r²SCAN gives interstitial Ni at the Ga core of the Lomer edge dislocation in GaP (No. 216) (Burgers vector 1/2⟨110⟩, line along ⟨110⟩, glide plane (001), core structure: 5/7 ring, one defect per 15.4 Å of line) (remark: the crystal between the cell's cores is strongly sheared) a nearest-neighbor distance of Ni at the dislocation core, charge state +1 of 2.25 Å, a net atomic charge of Ni at the dislocation core from Löwdin population analysis, charge state +1 of 0.69 e, a m_Hirshfeld(Ni) at the dislocation core, q = +1 of 0.72 μB, a distance r from the core center, most stable site, charge state +1 of 0.9 Å and a ΔV/V (Voronoi) of its most favorable site in the clean core (q = +1) of 9.1 %.
r²SCAN gives interstitially incorporated Ni in amorphous Si4O5N2 (charge state +1, averaged over the lowest-energy site in each cell) (remark: this method missed its lab check; a learned potential made the glass) a separation of the nickel atom from its closest neighbor of 1.96 Å.